Formula & Case & Method & Remark & Lattice constant a [Å] & Lattice constant c [Å] \\
\hline
wurtzite AlN with La on 33.3% of the cation sites & (0001) film at +1% biaxial strain, one quasi-random Al32La16N48 cell & DFT (r2SCAN) & not checked against measurements & 3.420 & 5.365 \\